Computed values

When HfSnSe4 (No. 12) is calculated with r2SCAN+D3(BJ), the ρ is 6.474 g/cm^3, the average nearest-neighbor distance ⟨d_NN⟩ is 2.677 Å, the unit cell dimension a is 12.71 Å, the b-axis lattice constant is 3.773 Å, the lattice constant c is 6.639 Å and the β (conventional cell) is 98.75 °.

When γ-Ge3N4 (-1.6% biaxial strain parallel to (110)) is calculated with HSE06, the ρ is 6.798 g/cm^3, the average nearest-neighbor distance ⟨d_NN⟩ is 1.893 Å, the shortest bond length from N to its first coordination sphere is 1.859 Å, the longest N bond length in the first coordination shell is 1.975 Å and the strain perpendicular to the (110) plane is 0.749 %. When unstrained Ge3N4 (γ, spinel, Fd-3m) is measured, the density is 6.57 g/cm³.

We ran r2SCAN on AgCuGa2Te3Se (No. 1) (P1 ordering, 50% unlike pairs) and found that its ρ is 5.788 g/cm^3, its average nearest-neighbor distance ⟨d_NN⟩ is 2.519 Å, its unit cell dimension a is 7.390 Å, its b-axis lattice constant is 7.409 Å and its lattice constant c is 8.584 Å.

When MnFe3PtNi (Pmm2) is calculated with PBEsol (remark: doubtful), the ρ is 11.30 g/cm^3, the average nearest-neighbor distance ⟨d_NN⟩ is 2.449 Å, the unit cell dimension a is 2.559 Å, the b-axis lattice constant is 3.591 Å, the lattice constant c is 7.612 Å and the avg. NN distance at the Ni site (12 neighbors) is 2.524 Å.